* In2Nb6Mg (space group I4/mmm), spin-orbit: if heavy: linear response in r²SCAN electron-phonon coupling constant λ 0.82
* V2PdSe6 (space group C2/m): linear response in r²SCAN electron-phonon coupling constant λ 0.65
* TiZr3N4 (space group P-3m1): linear response in r²SCAN electron-phonon coupling constant λ 0.25
* ThTl3 (space group Pm-3m): linear response in PBEsol electron-phonon coupling constant λ 0.40
* Ta2Tc5Ge2 (space group P3m1): linear response in r²SCAN electron-phonon coupling constant λ 0.25
* Li4ON2 (space group Imm2): linear response in r²SCAN electron-phonon coupling constant λ 0.21
* AlB2-type MgB2 (space group P6/mmm): linear response in PBEsol electron-phonon coupling constant λ 0.58; vs measured: electron–phonon coupling constant = 0.9 (by McMillan's formula, from measured Tc and average phonon energy, mu* = 0.1 assumed)
* TiNb2Se (space group P4/nmm), spin-orbit: if heavy: linear response in r²SCAN electron-phonon coupling constant λ 0.62
* Al3Pd5 (space group Pbam): linear response in r²SCAN electron-phonon coupling constant λ 0.27
* Sc4CON2 (space group P4/mmm), spin-orbit: if heavy: linear response in r²SCAN electron-phonon coupling constant λ 0.25
* Sc3AlN (space group Pm-3m): linear response in r²SCAN electron-phonon coupling constant λ 0.19
* ScAsS (space group P3m1), spin-orbit: if heavy: linear response in r²SCAN electron-phonon coupling constant λ 0.46
* Tb5PbTe5 (space group C2/m): linear response in r²SCAN electron-phonon coupling constant λ 0.18
* LiC5 (space group Cmmm), spin-orbit: if heavy: linear response in r²SCAN electron-phonon coupling constant λ 0.42
* La3Cu9Zn2 (space group Immm): linear response in r²SCAN electron-phonon coupling constant λ 0.54
* ReNb2B2 (space group P4/mbm): linear response in PBEsol electron-phonon coupling constant λ 0.41
* C15 Rh2La (space group Fd-3m): linear response in r²SCAN electron-phonon coupling constant λ 0.31
* ScNb2MoC3H (space group R3m), spin-orbit: if heavy: linear response in r²SCAN electron-phonon coupling constant λ 0.64
* YCa2Te3 (space group P4/nmm): linear response in PBEsol electron-phonon coupling constant λ 0.45
* fluorite-type CuAl2 (space group Fm-3m), spin-orbit: if heavy: linear response in r²SCAN electron-phonon coupling constant λ 0.27
* TiH2 (space group R-3m), spin-orbit: if heavy: linear response in r²SCAN electron-phonon coupling constant λ 0.45
* NbZrC2 (space group P4/nmm): linear response in PBEsol electron-phonon coupling constant λ 0.78
* Zr8Tc (space group C2/m), spin-orbit: if heavy: linear response in r²SCAN electron-phonon coupling constant λ 0.68
* InY3N2 (space group P63/mmc): linear response in r²SCAN electron-phonon coupling constant λ 0.57